Computed values

SnGeSi2O8 (space group Cmm2), -1% biaxial strain in the (001) plane by GGA-PBE -> average volume per atom 9.5 Å³ per atom
In2BiAu6Pd (space group #156) by r²SCAN -> DOS within ~0.2 eV of EF 0.360 states/eV per atom